Relaxed structures from a DFT study of the aqueous cleavage of the Si-H bond of Si(SiH3)2F-H (a cluster model of silicon) by OH⁻ with N(CH3)4⁺; 3 further explicit waters, its parts already together

They can include metastable forms and fragments. Learned potentials proposed many of the starting structures.

The reactants' complex (4 C, 1 F, 26 H, 1 N, 4 O and 3 Si atoms, singlet), relaxed in B3LYP-D4 in a continuum of water:
39
pbc="F F F"
F 0.799 -1.49 -1.555
Si 0.442 -3.062 -1.172
Si -1.9 -3.269 -1.104
Si 1.55 -3.58 0.836
H 0.999 -3.863 -2.293
O -0.32 0.76 -3.207
C -1.06 2.113 2.327
N -0.746 0.894 1.513
C -1.445 0.981 0.19
C -1.211 -0.329 2.243
C 0.735 0.81 1.289
O 0.759 4.249 -0.506
O 2.994 0.57 -1.485
O 1.429 2.506 -2.317
H -2.496 -2.746 -2.361
H -2.228 -4.712 -0.965
H -2.457 -2.525 0.052
H 0.97 -2.813 1.966
H 1.381 -5.035 1.09
H 2.997 -3.264 0.717
H -0.092 -0.048 -2.722
H -0.713 2.996 1.78
H -2.145 2.159 2.48
H -0.541 2.031 3.29
H -2.524 1.04 0.37
H -1.2 0.086 -0.391
H -1.092 1.877 -0.333
H -2.294 -0.251 2.398
H -0.976 -1.207 1.633
H -0.688 -0.38 3.205
H 1.058 1.713 0.76
H 0.943 -0.078 0.684
H 1.23 0.736 2.264
H 1.005 3.567 -1.224
H -0.147 4.025 -0.249
H 2.397 -0.193 -1.442
H 2.406 1.328 -1.813
H 1.831 2.959 -3.072
H 0.349 1.446 -2.876

The products' complex (4 C, 1 F, 26 H, 1 N, 4 O and 3 Si atoms, singlet), relaxed in B3LYP-D4 in a continuum of water:
39
pbc="F F F"
F -2.343 -3.928 0.027
Si -1.666 -2.45 0.366
Si -3.518 -1.11 0.984
Si -0.228 -2.888 2.196
H -1.557 3.15 -1.387
O -0.901 -1.873 -0.901
C 2.186 0.392 1.135
N 1.311 1.506 0.645
C -0.125 1.15 0.88
C 1.643 2.766 1.385
C 1.538 1.711 -0.822
O 0.868 -0.395 -3.801
O -1.576 0.111 -2.478
O 1.585 -2.11 -1.674
H -4.484 -0.972 -0.143
H -3.067 0.258 1.362
H -4.257 -1.674 2.148
H 0.113 -1.624 2.904
H 1.049 -3.512 1.748
H -0.855 -3.801 3.194
H 0.637 -2.078 -1.333
H 1.927 -0.52 0.586
H 2.008 0.256 2.208
H 3.232 0.665 0.951
H -0.348 0.236 0.319
H -0.275 0.987 1.954
H -0.753 1.976 0.526
H 0.994 3.568 1.014
H 2.696 3.01 1.202
H 1.469 2.598 2.454
H 2.591 1.974 -0.978
H 1.294 0.781 -1.346
H 0.885 2.522 -1.165
H 1.221 -1.015 -3.125
H -2.135 3.191 -1.882
H 0 -0.13 -3.421
H -1.525 0.928 -1.961
H 1.728 -3.028 -1.944
H -1.364 -0.629 -1.83

An intermediate (4 C, 1 F, 26 H, 1 N, 4 O and 3 Si atoms, singlet), relaxed in B3LYP-D4 in a continuum of water:
39
pbc="F F F"
F 0.069 -1.172 0.938
Si -0.754 -3.382 0.999
Si -0.337 -2.946 -1.267
Si -2.465 -2.053 1.893
H 0.455 -3.493 1.847
O 2.878 1.162 2.523
C 0.735 1.041 -2.391
N 0.035 1.99 -1.467
C -0.458 3.173 -2.244
C 0.993 2.45 -0.41
C -1.125 1.292 -0.82
O 0.176 0.753 2.661
O -1.274 -5.014 1.111
O 2.676 -0.918 0.558
H -0.637 -4.133 -2.124
H 1.082 -2.584 -1.529
H -1.19 -1.838 -1.772
H -2.91 -1.006 0.935
H -2.045 -1.372 3.149
H -3.679 -2.856 2.237
H 1.897 1.083 2.633
H 1.573 1.568 -2.862
H 1.099 0.19 -1.805
H 0.02 0.702 -3.15
H -1.154 2.818 -3.013
H 0.402 3.671 -2.706
H -0.968 3.854 -1.553
H 0.464 3.133 0.266
H 1.353 1.574 0.138
H 1.828 2.966 -0.898
H -0.746 0.425 -0.265
H -1.817 0.972 -1.608
H -1.619 1.999 -0.143
H -0.144 0.413 3.509
H 0.087 -0.01 2.022
H -2.089 -5.239 0.638
H 3.015 2.034 2.123
H 2.873 -0.196 1.19
H 1.7 -1.049 0.658

An intermediate (4 C, 1 F, 26 H, 1 N, 4 O and 3 Si atoms, singlet), relaxed in B3LYP-D4 in a continuum of water:
39
pbc="F F F"
F 0.63 1 1.696
Si 1.987 0.316 1.041
Si 3.009 1.983 -0.271
Si 3.221 -0.422 2.912
H 0.359 -2.724 0.924
O 1.515 -0.89 0.056
C -2.966 1.636 -2.489
N -1.906 1.232 -1.511
C -2.491 0.296 -0.496
C -1.375 2.45 -0.817
C -0.79 0.544 -2.239
O -1.15 -3.198 -1.064
O -1.105 -1.409 2.577
O 2.249 -4.057 1.968
H 2.135 2.347 -1.417
H 4.306 1.479 -0.795
H 3.268 3.2 0.544
H 4.44 -1.146 2.465
H 2.404 -1.33 3.76
H 3.642 0.744 3.735
H 1.013 -1.727 0.452
H -3.344 0.735 -2.985
H -3.773 2.138 -1.941
H -2.52 2.318 -3.223
H -3.306 0.813 0.024
H -1.704 0.012 0.211
H -2.872 -0.59 -1.018
H -0.613 2.135 -0.095
H -2.206 2.946 -0.302
H -0.938 3.117 -1.57
H -0.357 1.249 -2.958
H -0.038 0.229 -1.507
H -1.201 -0.329 -2.76
H -1.332 -2.326 -1.445
H -0.559 -3.004 -0.285
H -0.561 -1.945 1.942
H -0.823 -0.496 2.407
H 1.506 -3.527 1.568
H 2.246 -3.8 2.903
